Computed values

We ran LAK on r2SCAN geometries on a Zn atom (bonded to 4 O; 3.51 Å from the defect) at interstitial H (charge -1; as H on metal; nearest metals Zn at 1.8 Å, In at 1.9 Å, Zn at 2.5 Å, In at 3.4 Å and Zn at 3.5 Å) in a-InGaZnO4 obtained at a quenching rate of 3 K ps⁻¹ (remark: such values missed their lab check; a learned potential made the glass; usually not the lowest form at this charge; includes a lasting rearrangement of the glass) and found that its QCC C_Q for Zn-67 is -12.1 MHz.